DFT results

MgPSe3/SnS vdW heterojunction by r2SCAN+rVV10 -> interface binding energy 14.5 meV/Å^2, interfacial distance 3.56 Å, interfacial dipole shift -0.0747 eV
Ga0.0625Al0.9375Sb/In0.5Ga0.5As0.875Sb0.125 heterojunction on a (001) GaSb substrate by HSE06 + spin-orbit coupling -> electron barrier from Ga0.0625Al0.9375Sb into In0.5Ga0.5As0.875Sb0.125 -1.28 eV, hole barrier from Ga0.0625Al0.9375Sb into In0.5Ga0.5As0.875Sb0.125 -0.0462 eV, computed bandgap of Ga0.0625Al0.9375Sb 1.42 eV, computed bandgap of In0.5Ga0.5As0.875Sb0.125 0.0971 eV
single-layer SnSe2 on a NiTe2 electrode by r2SCAN+rVV10 -> unrelaxed work of separation W_sep 0.362 J m-2, vertical separation d_z at the interface 3.01 Å, work function Φ of the contact 4.63 eV, vacuum level with the sheet relative to that without it 0.556 eV
film of Si(100) on CaGa2As2(10-14) by r2SCAN+rVV10 -> work per unit area to separate the interface into two free surfaces 1.50 J m-2, shortest nearest-neighbor distance across the interface 2.33 Å, interface dipole (ID) 1.54 eV